- Li2AgAsS4 in I-42m: MACE-MPA-0+D3(BJ) (machine-learned potential) enthalpy of formation -0.7 eV/atom
- monoclinic Mg<sub>5</sub>STe<sub>2</sub>Se<sub>2</sub> in Cm, No. 8: HSE enthalpy of formation -1.3 eV/atom